## monoclinic Fe2TeSO8F2 in C2, no. 5, Ni dopant on a Fe site, sublattice concentration 1/4
r²SCAN+rVV10 results
total spin moment per cell: 4 μB
largest atomic spin magnetic moment: 3.909 μB

## hexagonal TlMo3Te3 in P63/m, no. 176, Cd dopant on a Tl site, sublattice concentration 1/4
DFT-PBEsol results
lattice parameter along the a axis: 9.367 angstrom
c-axis length: 4.570 angstrom
average bond length at the dopant site (9 nearest neighbors): 3.496 angstrom
relative change in volume per atom: -0.503 %

## Ti2CaSrO6, film with its surfaces parallel to the (100) planes, thickness of about 8 Å, with substitution of the outermost O by Se
r²SCAN+D3(BJ)-ATM results
calculated band gap Eg: 1.18 eV

## monoclinic Mn3MgCaO8 in Cm, no. 8
DFT-r2SCAN results
volume per atom: 10.8 Å³ per atom